Simulation summary

Formula, System, Functional, Remark, Expansion (+) or contraction (−) of the 7–8 cation layer spacing relative to bulk (numbering starts at the face with the higher vacuum level) [%]
"t-ZrO2 (100) slab in vacuum (P42/nmc, 8 cation layers)", "indices referred to a 3.6 × 3.6 × 5.2 Å cell, 3 O adsorbed as peroxide per 37 Å² surface cell on each side", r2SCAN+rVV10, not checked against measurements; it may have no barrier to the lower form; only metastable, -3.3